| compound | symmetry | case | theory | remark | result | experiment |
|---|---|---|---|---|---|---|
| NbNi | Pmma | +2.4% uniaxial strain along [001] | TM | - | mean density of states in a window of roughly ±0.2 eV centred on E_F 1.064 states/eV per atom; Fermi velocity averaged over the Fermi surface 2.975 10⁵ m/s | - |
| Si₄CSn₃ | No. 8 | - | BEEF-vdW | - | heat of formation 0.40 eV/atom | - |
| BaCu2O3 | Cmmm | +0.5% biaxial strain in the (001) plane | DFT (PBEsol) | - | theoretical band gap E_g 0.00 eV | - |
| Cu2HgSiO4 | Pmn21 | -1.5% uniaxial strain along [010] | DFT (PBEsol) | - | average volume per atom 11.8 Å3/atom | - |
| ordered Mg₀.₅Cd₀.₅Se | No. 122 | - | r2SCAN meta-GGA | - | G_VRH 16.50 GPa; VRH-averaged elastic modulus E 44.69 GPa; stiffness matrix element C11 63.15 GPa; stiffness matrix element C12 44.79 GPa; stiffness matrix element C13 44.82 GPa | - |
| D022 VPt₃ | No. 139 | - | r2SCAN meta-GGA | - | mean density of states in a window of roughly ±0.2 eV centred on E_F 0.763 states/eV per atom; Fermi velocity averaged over the Fermi surface 3.981 10⁵ m/s; spin polarisation near the Fermi level 43.11 %; maximum site-projected spin moment 1.295 μB | VPt3 (phase not stated): ordered moment = 1 μB (for V, 1.7 K, atomically ordered) |
| ordered Al₀.₂₅In₀.₇₅N | No. 38 | - | HSE06 hybrid DFT | - | theoretical smallest direct gap 1.464 eV; directionally averaged hole effective mass (harmonic mean) 0.558 m_e | - |
| InGa₂AlSb₄ | No. 40 | - | r2SCAN meta-GGA | - | optical absorption threshold at 10 per micron 1.667 eV; reflectance at 589 nm 42.31 %; RI at 589 nm 4.281; extinction coefficient κ (λ = 589 nm) 1.338; RI at 193 nm 0.776; extinction coefficient κ (λ = 193 nm) 2.247 | - |
| HgGa₂S₂Se₂ | No. 1 | - | MVS | doubtful | directionally averaged hole effective mass (harmonic mean) 0.508 m_e | - |
| Mn₄CoNi₁₅ | No. 123 | - | MACE-MPA-0 (machine-learned potential) | - | average volume per atom 11.4 Å3/atom | - |
| Cu₄ZnCdO₈ | No. 216 | - | SevenNet-l3i5 (machine-learned potential) | - | heat of formation -0.60 eV/atom | - |
| WSeS (tungsten sulfide selenide) | No. 44 | - | PET-OMAD-S+D3(BJ) (machine-learned potential) | - | average volume per atom 17.7 Å3/atom | - |